First-principles data

double perovskite Sr2AlTaO6 (Fm-3m)
functional: DFT-r2SCAN
crystallographic density Dx: 6.74 g/cm³
energy relative to competing phases: -60 meV/atom
cohesive energy: 6.59 eV atom⁻¹

Ca2DySi3 (Pnma, orthorhombic)
functional: DFT-r2SCAN
crystallographic density Dx: 3.96 g/cm³
energy relative to competing phases: 25 meV/atom
DOS at EF: 0.37 per eV per atom

Ba2ScO2(BO3) (Ima2, orthorhombic)
functional: DFT-r2SCAN
crystallographic density Dx: 5.41 g/cm³
energy relative to competing phases: 39 meV/atom
cohesive energy: 6.38 eV atom⁻¹

Ni3Ga2Al (Cmcm, orthorhombic)
functional: DFT-r2SCAN
crystallographic density Dx: 8.00 g/cm³
energy relative to competing phases: 24 meV/atom
cohesive energy: 4.34 eV atom⁻¹
DOS at EF: 0.40 per eV per atom

OsBe (Pm-3m, cubic)
functional: DFT-r2SCAN
crystallographic density Dx: 15.29 g/cm³
cohesive energy: 5.97 eV atom⁻¹
DOS at EF: 0.71 per eV per atom

BaAlO(BO3) (C2/c)
functional: DFT-r2SCAN
crystallographic density Dx: 3.73 g/cm³
energy relative to competing phases: 6 meV/atom
cohesive energy: 6.42 eV atom⁻¹

Sr2ZnGe2O7 melilite
functional: DFT-r2SCAN
crystallographic density Dx: 4.67 g/cm³
energy relative to competing phases: -19 meV/atom
cohesive energy: 5.12 eV atom⁻¹

PbYF7 (P21)
functional: DFT-r2SCAN
crystallographic density Dx: 5.10 g/cm³
energy relative to competing phases: 5 meV/atom
cohesive energy: 4.60 eV atom⁻¹